compound, space group, system, theory, remark, result
amorphous In-Zn oxide (In:Zn = 1:1), -, "Zn atom (bonded to 4 O at 1.91 to 2.11 Å), defect-free, quenched sample 1", HSE06 on r2SCAN geometries, such values missed their lab check; a learned potential made the glass, ⁶⁷Zn NMR quadrupolar coupling parameter C_Q 29.9 MHz
β-Si3N4, P63/m, "N on Si's site, charge +2, spin 1/2, about Cs symmetry, nucleus: Si with 4 N at 1.72 to 1.73 Å, 1.72 Å from the atom with the most spin, the lower in isotropic coupling's size of 2 such", r2SCAN on HSE06 geometries, the isotropic part lacks core polarization, Si-29 contact hyperfine constant 30.9 MHz; b(²⁹Si) (A∥ = a + 2b) 0.69 MHz
SiCl4 adsorbed on bare hexagonal La2O3(0001), -, "coverage 0.83 per nm², intact", r2SCAN+rVV10, "at best metastable, as a reacted form is lower in r2SCAN+rVV10", net Bader charge of the adsorbate -0.03 e; ΔE_vac on adsorption 1.20 eV
pristine Cu(111), -, "reaction SiH2(NEt2)2 → SiH(NEt2)2* + H* (SiH2(NEt2)2 = bis(diethylamino)silane), supercell area 1.48 nm², p_gas = 10 Pa", transition-state theory on r2SCAN+rVV10, this method missed its lab check on sticking probabilities, kB T² d ln k/dT for the reaction from the adsorbed state at 250 °C 0.04 eV; log10 of the pre-exponential factor for the reaction from the adsorbed state in s⁻¹ at 250 °C 13.4; decadic logarithm of the rate coefficient in s⁻¹ for reaction out of the adsorbed state at 250 °C 13.0; log10 of the backward rate constant (s⁻¹) at 250 °C 9.4; log10 of the reactive sticking probability at 250 °C 0.0